[r²SCAN+U] TaMoO5 (space group C2/c, No. 15): other spins edge below the valence band top = 0.60 eV, other spins edge above the conduction band bottom = 0.50 eV